Calculated properties

At the HSE12s+SOC level, In2B2AsSb3 (space group Pmm2) shows a theoretical band gap of 0.0 eV.
At the HSE06 level, Sc2AgGa3 (space group Pmm2) shows a theoretical band gap of 0.0 eV.